Calculated properties

CuMg14CdO16 (No. 47) | r2SCAN+U | shear modulus: 116 GPa | Young's modulus of elasticity: 282 GPa
PdRuO4 (No. 65) | r2SCAN | cell volume per atom: 10.6 A^3/atom
Zr9C2N4 (No. 165) | r2SCAN | maximum magnetic moment on an individual atom: 0.02 μB | magnetisation μ_0M: 0.03 T | absolute DOS spin polarization at E_F: 12 %
KMo6O12 (No. 87) | HSE06 (remark: the magnetic order is undecided) | maximum magnetic moment on an individual atom: 0.67 μB | magnetisation μ_0M: 0.05 T | energy change from FM to the most stable non-FM ordering: 1 meV per magnetic atom
NaNiCoO4 (No. 10), treated as non-magnetic | r2SCAN+U+rVV10 | formation enthalpy: -1.21 eV/atom
Si7C7H (No. 164) | r2SCAN+rVV10 | area-normalized exfoliation energy: 20.5 meV/Å²
YMoO3 (No. 62) | r2SCAN+U+rVV10 | formation enthalpy: -2.98 eV/atom
GaP6N11 (Cm) | r2SCAN+rVV10 | calculated energy band gap: 2.20 eV